Al3N2As (No. 186), keeping the Ga3N2As lattice by DFT-PBEsol -> density of states within about 0.4 eV of the Fermi level 0.158 states/eV per atom
LiZnBiF6 (No. 143) by HSE06+BSE -> binding energy of the lowest direct exciton 1.167 eV, energy of the lowest bright exciton 5.536 eV, refractive index at 589 nm with excitons 1.841
InGaSTe (No. 164), (0001) plane strained biaxially by -1.5%, remaining dimensions unchanged by PET-MAD-S 1.6+D3(BJ) (machine-learned potential) -> energy relative to the unstrained cell 3.516 meV/atom, mean in-plane stress, positive in tension -1.390 GPa
Y3ScHf4Ag4 (Cm) by DFT-r2SCAN -> volume 22.6 Å³ per atom